Computed values

Crystal	Symmetry	Case	Theory	Remark	Result
amorphous B0.8Al0.2O1.5 on GaN	-	-	r2SCAN with hybrid band edges	a learned potential made the glass	valence band discontinuity (hole barrier) 1.71 eV
Tl2BeIn4F8	P-4n2	carriers: holes	HSE06	-	minimum vertical separation between the two highest valence bands near the VBM (HSE06) 0.02 eV
Au(111) on an InF3(01-12) substrate, coincidence cell 2	-	-	r2SCAN+rVV10	-	smallest cross-interface atomic separation 2.44 Å; interface dipole Δ -2.37 eV
C2/m Ni3Sn4(100) on Pnma Sb2S3(101)	-	-	r2SCAN+rVV10	-	smallest cross-interface atomic separation 2.15 Å; interface dipole Δ -1.10 eV
rhombohedral LaAlO3(0001)/hexagonal MoS2(0001) heterostructure	-	-	r2SCAN+rVV10 with HSE06 band edges	-	E_v(LaAlO3) - E_v(MoS2) -1.59 eV; E_c(LaAlO3) - E_c(MoS2) 2.21 eV
NaCl(100)/NdOBr(001) heterostructure	-	-	r2SCAN+rVV10 with HSE06 band edges	4f levels left out	E_v(NaCl) - E_v(NdOBr) -0.161 eV; E_c(NaCl) - E_c(NdOBr) 1.03 eV
ScN(100)/NaF(100) heterostructure	-	-	r2SCAN+rVV10 with HSE06 band edges	-	E_v(ScN) - E_v(NaF) 6.12 eV; E_c(ScN) - E_c(NaF) -1.79 eV
Fm-3m Pt(111) on F-43m ZnTe(110), fit 2	-	-	r2SCAN+rVV10	-	smallest cross-interface atomic separation 2.47 Å; interface dipole Δ 1.49 eV
NaBr(100)/CdZnTe2(001) [zincblende (100)] heterostructure	-	-	r2SCAN+rVV10 with HSE06 band edges	-	E_v(NaBr) - E_v(CdZnTe2) -2.81 eV; E_c(NaBr) - E_c(CdZnTe2) 1.00 eV
KCl(110) on a LuNiSb(110) substrate, coincidence cell 3	-	-	r2SCAN+rVV10	-	work of separation (WoS) 0.566 J/m²; smallest cross-interface atomic separation 2.38 Å; interface dipole Δ -2.68 eV
Ir(111) on a TiW(111) [bcc (111)] substrate	-	-	r2SCAN+rVV10	-	work of separation (WoS) 6.25 J/m²; smallest cross-interface atomic separation 2.36 Å; work function of Ir minus that of TiW 2.28 eV
Pna21 MgSiN2(100) on Fd-3m Ge(100)	-	-	r2SCAN+rVV10 with HSE06 band edges	-	E_v(MgSiN2) - E_v(Ge) -2.10 eV; E_c(MgSiN2) - E_c(Ge) 2.82 eV
Cr2AlC(0001) on an AlSb(111)A substrate, coincidence cell 3	-	-	r2SCAN+rVV10	-	smallest cross-interface atomic separation 2.51 Å; interface dipole Δ 0.711 eV
P42/mnm MnF2(110) on R-3m SrCN2(01-12)	-	-	r2SCAN+rVV10	-	work of separation (WoS) 0.895 J/m²; smallest cross-interface atomic separation 2.14 Å; interface dipole Δ 1.23 eV
Si(110)/Y6WO12(10-11) heterostructure, coincidence cell 3	-	-	r2SCAN+rVV10 with HSE06 band edges	-	E_v(Si) - E_v(Y6WO12) 3.78 eV; E_c(Si) - E_c(Y6WO12) 0.478 eV
CaF2(111)/CaO(100) heterostructure	-	-	r2SCAN+rVV10 with HSE06 band edges	-	E_v(CaF2) - E_v(CaO) -3.83 eV; E_c(CaF2) - E_c(CaO) 0.352 eV
CdSe/CdSe1−xTex (x = 0.25) interface grown on ZnTe(001)	-	-	HSE06+SOC	-	E_c(CdSe0.75Te0.25) - E_c(CdSe) 0.100 eV; E_v(CdSe) - E_v(CdSe0.75Te0.25) -0.345 eV; computed energy gap of CdSe 1.38 eV; computed energy gap of CdSe0.75Te0.25 1.14 eV
Fm-3m MgO(100) on Pm-3m Sr3BiN(110)	-	-	r2SCAN+rVV10	-	work of separation (WoS) 0.436 J/m²; smallest cross-interface atomic separation 2.58 Å; interface dipole Δ -0.164 eV
Ir3CoRe3W	P-6m2	-	r²SCAN	-	ρ_calc 20.26 g cm⁻³; cohesive energy per atom 7.19 eV/atom; DOS(E_F) 0.562 per eV per atom
PdAs2(110) on a La2Hf2O7(110) substrate	-	-	r2SCAN+rVV10	this method failed a lab check: work of separation	work of separation (WoS) 0.576 J/m²
Im-3m Nb(100) on I4/mmm WSi2(001)	-	-	r2SCAN+rVV10	-	work of separation (WoS) 5.07 J/m²; smallest cross-interface atomic separation 2.70 Å; work function of Nb minus that of WSi2 -0.610 eV
ZnSe(110) contacted by NbGe2(10-10)	-	-	r2SCAN+rVV10 with HSE06 band edges	this method failed a lab check: a barrier's change between two metals on one substrate	E_c − E_F at the interface 1.01 eV; E_F − E_v at the interface 1.33 eV
Pd4P	Cmmm	(131) surface plane	r²SCAN	-	surface energy 1.34 J/m²
Ta6LiC6F2	P-4m2	-	r2SCAN, for its lowest face	-	surface formation energy per unit area 0.60 J/m²; workfunction ϕ 3.63 eV